{"compound": "Y6Sn2AsTe3", "space_group": "C2/m", "method": "r²SCAN+rVV10", "unscreened intraband plasma energy [eV]": 2.96, "lowest unscreened intraband plasma energy over electric-field directions [eV]": 2.74, "lowest bulk plasmon energy [eV]": 15.26, "total solar absorptance of an opaque surface [%]": 62, "light transmittance τv of a 10 nm layer [%]": 42, "width of the photon-energy range with hyperbolic dispersion [eV]": 0.00}
{"compound": "Ag2GeAsSe4", "space_group": "P1", "method": "r²SCAN", "unscreened intraband plasma energy [eV]": 2.38, "lowest unscreened intraband plasma energy over electric-field directions [eV]": 1.91, "lowest bulk plasmon energy [eV]": 16.85, "total solar absorptance of an opaque surface [%]": 60, "light transmittance τv of a 10 nm layer [%]": 28, "width of the photon-energy range with hyperbolic dispersion [eV]": 0.00}
{"compound": "Ta2CSe2", "space_group": "#164", "method": "r²SCAN+rVV10", "unscreened intraband plasma energy [eV]": 3.25, "lowest unscreened intraband plasma energy over electric-field directions [eV]": 0.71, "lowest bulk plasmon energy [eV]": 22.07, "total solar absorptance of an opaque surface [%]": 52, "light transmittance τv of a 10 nm layer [%]": 48, "width of the photon-energy range with hyperbolic dispersion [eV]": 0.00}
{"compound": "LaSc3Ga4", "space_group": "#51", "method": "r²SCAN", "unscreened intraband plasma energy [eV]": 3.13, "lowest unscreened intraband plasma energy over electric-field directions [eV]": 2.96, "lowest bulk plasmon energy [eV]": 13.70, "total solar absorptance of an opaque surface [%]": 42, "light transmittance τv of a 10 nm layer [%]": 18, "width of the photon-energy range with hyperbolic dispersion [eV]": 0.00}
{"compound": "ThRu2SiC", "space_group": "#63", "method": "r²SCAN", "unscreened intraband plasma energy [eV]": 3.07, "lowest unscreened intraband plasma energy over electric-field directions [eV]": 2.52, "lowest bulk plasmon energy [eV]": 17.09, "total solar absorptance of an opaque surface [%]": 47, "light transmittance τv of a 10 nm layer [%]": 23, "width of the photon-energy range with hyperbolic dispersion [eV]": 0.00}
{"compound": "Ti5AuSb3", "space_group": "#193", "method": "r²SCAN", "unscreened intraband plasma energy [eV]": 2.51, "lowest unscreened intraband plasma energy over electric-field directions [eV]": 2.08, "lowest bulk plasmon energy [eV]": 16.45, "plasmonic FOM (−Re ε/Im ε) at 633 nm": 0.02, "total solar absorptance of an opaque surface [%]": 46, "light transmittance τv of a 10 nm layer [%]": 32}
{"compound": "RbNa2Te2", "space_group": "P21/m", "method": "r²SCAN+rVV10", "unscreened intraband plasma energy [eV]": 2.16, "lowest unscreened intraband plasma energy over electric-field directions [eV]": 0.02, "lowest bulk plasmon energy [eV]": 1.50, "interband transition threshold [eV]": 2.47, "spectral width of the transmission window above the plasmon [eV]": 0.97, "total solar absorptance of an opaque surface [%]": 77}
{"compound": "Sr2Al3Si", "space_group": "R-3m", "method": "r²SCAN", "unscreened intraband plasma energy [eV]": 4.42, "lowest unscreened intraband plasma energy over electric-field directions [eV]": 4.02, "lowest bulk plasmon energy [eV]": 13.04, "plasmonic FOM (−Re ε/Im ε) at 633 nm": 0.39, "total solar absorptance of an opaque surface [%]": 37, "light transmittance τv of a 10 nm layer [%]": 23}
{"compound": "LaMnNiGe2", "space_group": "I-4m2", "method": "r²SCAN", "unscreened intraband plasma energy [eV]": 3.72, "lowest unscreened intraband plasma energy over electric-field directions [eV]": 3.33, "lowest bulk plasmon energy [eV]": 14.61, "total solar absorptance of an opaque surface [%]": 51, "light transmittance τv of a 10 nm layer [%]": 26, "width of the photon-energy range with hyperbolic dispersion [eV]": 0.00}
{"compound": "Pd3Zn5", "space_group": "#69", "method": "r²SCAN", "unscreened intraband plasma energy [eV]": 7.04, "lowest unscreened intraband plasma energy over electric-field directions [eV]": 6.03, "plasmonic FOM (−Re ε/Im ε) at 633 nm": 1.2, "total solar absorptance of an opaque surface [%]": 27, "light transmittance τv of a 10 nm layer [%]": 42, "width of the photon-energy range with hyperbolic dispersion [eV]": 0.00}
{"compound": "Hf4C3P", "space_group": "#166", "method": "r²SCAN", "unscreened intraband plasma energy [eV]": 4.13, "lowest unscreened intraband plasma energy over electric-field directions [eV]": 1.71, "lowest bulk plasmon energy [eV]": 20.83, "total solar absorptance of an opaque surface [%]": 52, "light transmittance τv of a 10 nm layer [%]": 35, "width of the photon-energy range with hyperbolic dispersion [eV]": 0.52}
{"compound": "SrCa2Al4", "space_group": "#71", "method": "r²SCAN", "unscreened intraband plasma energy [eV]": 4.29, "lowest unscreened intraband plasma energy over electric-field directions [eV]": 2.54, "lowest bulk plasmon energy [eV]": 11.87, "plasmonic FOM (−Re ε/Im ε) at 633 nm": 0.47, "total solar absorptance of an opaque surface [%]": 41, "light transmittance τv of a 10 nm layer [%]": 33}
{"compound": "HoCu2In", "space_group": "#225", "method": "r²SCAN", "unscreened intraband plasma energy [eV]": 5.09, "lowest bulk plasmon energy [eV]": 13.49, "total solar absorptance of an opaque surface [%]": 44, "light transmittance τv of a 10 nm layer [%]": 26, "avg. Im ε_inter for λ from 800 to 2500 nm": 21}
{"compound": "Ba3Pt2Sb4", "space_group": "#12", "method": "r²SCAN+rVV10", "unscreened intraband plasma energy [eV]": 1.87, "lowest unscreened intraband plasma energy over electric-field directions [eV]": 1.29, "lowest bulk plasmon energy [eV]": 11.45, "total solar absorptance of an opaque surface [%]": 57, "light transmittance τv of a 10 nm layer [%]": 33, "width of the photon-energy range with hyperbolic dispersion [eV]": 0.00}
{"compound": "MgZr2Ag", "space_group": "P4mm", "method": "r²SCAN", "unscreened intraband plasma energy [eV]": 3.99, "lowest bulk plasmon energy [eV]": 12.88, "plasmonic FOM (−Re ε/Im ε) at 633 nm": 0.35, "total solar absorptance of an opaque surface [%]": 39, "light transmittance τv of a 10 nm layer [%]": 21, "width of the photon-energy range with hyperbolic dispersion [eV]": 0.00}
{"compound": "Pr2Ga", "space_group": "#62", "method": "r²SCAN", "unscreened intraband plasma energy [eV]": 2.33, "lowest unscreened intraband plasma energy over electric-field directions [eV]": 1.97, "lowest bulk plasmon energy [eV]": 12.31, "total solar absorptance of an opaque surface [%]": 41, "light transmittance τv of a 10 nm layer [%]": 20, "width of the photon-energy range with hyperbolic dispersion [eV]": 0.00}
{"compound": "Ti4AlC2Sb", "space_group": "P-6m2", "method": "r²SCAN", "unscreened intraband plasma energy [eV]": 3.95, "lowest unscreened intraband plasma energy over electric-field directions [eV]": 1.87, "lowest bulk plasmon energy [eV]": 16.83, "plasmonic FOM (−Re ε/Im ε) at 633 nm": 0.11, "total solar absorptance of an opaque surface [%]": 44, "light transmittance τv of a 10 nm layer [%]": 32}
{"compound": "Y8SiAs4S3", "space_group": "#166", "method": "r²SCAN", "unscreened intraband plasma energy [eV]": 3.70, "lowest bulk plasmon energy [eV]": 16.55, "total solar absorptance of an opaque surface [%]": 64, "light transmittance τv of a 10 nm layer [%]": 54, "width of the photon-energy range with hyperbolic dispersion [eV]": 0.00, "avg. Im ε_inter for λ from 800 to 2500 nm": 3.9}
{"compound": "Zr3NiIr2Ga3", "space_group": "#189", "method": "r²SCAN", "unscreened intraband plasma energy [eV]": 2.16, "lowest unscreened intraband plasma energy over electric-field directions [eV]": 0.95, "lowest bulk plasmon energy [eV]": 15.83, "total solar absorptance of an opaque surface [%]": 45, "light transmittance τv of a 10 nm layer [%]": 21, "width of the photon-energy range with hyperbolic dispersion [eV]": 0.00}
{"compound": "HfZrAuZn", "space_group": "#38", "method": "r²SCAN", "unscreened intraband plasma energy [eV]": 3.83, "lowest unscreened intraband plasma energy over electric-field directions [eV]": 2.56, "lowest bulk plasmon energy [eV]": 14.55, "plasmonic FOM (−Re ε/Im ε) at 633 nm": 0.20, "total solar absorptance of an opaque surface [%]": 44, "light transmittance τv of a 10 nm layer [%]": 34}
{"compound": "AgZnIn3", "space_group": "P21/m", "method": "r²SCAN", "unscreened intraband plasma energy [eV]": 7.08, "lowest unscreened intraband plasma energy over electric-field directions [eV]": 5.94, "lowest bulk plasmon energy [eV]": 10.72, "plasmonic FOM (−Re ε/Im ε) at 633 nm": 1.6, "total solar absorptance of an opaque surface [%]": 15, "light transmittance τv of a 10 nm layer [%]": 16}
{"compound": "Zr2Co3Ni", "space_group": "#166", "method": "r²SCAN", "unscreened intraband plasma energy [eV]": 3.45, "lowest bulk plasmon energy [eV]": 16.14, "plasmonic FOM (−Re ε/Im ε) at 633 nm": 0.14, "total solar absorptance of an opaque surface [%]": 37, "light transmittance τv of a 10 nm layer [%]": 18, "width of the photon-energy range with hyperbolic dispersion [eV]": 0.00}
{"compound": "Ca3Mg2", "space_group": "#127", "method": "r²SCAN", "unscreened intraband plasma energy [eV]": 4.52, "lowest unscreened intraband plasma energy over electric-field directions [eV]": 4.42, "lowest bulk plasmon energy [eV]": 9.31, "plasmonic FOM (−Re ε/Im ε) at 633 nm": 3.0, "total solar absorptance of an opaque surface [%]": 18, "light transmittance τv of a 10 nm layer [%]": 65}
{"compound": "CaSc2MgZn4", "space_group": "#166", "method": "r²SCAN", "unscreened intraband plasma energy [eV]": 4.61, "lowest unscreened intraband plasma energy over electric-field directions [eV]": 4.48, "lowest bulk plasmon energy [eV]": 12.32, "plasmonic FOM (−Re ε/Im ε) at 633 nm": 0.07, "total solar absorptance of an opaque surface [%]": 40, "light transmittance τv of a 10 nm layer [%]": 29}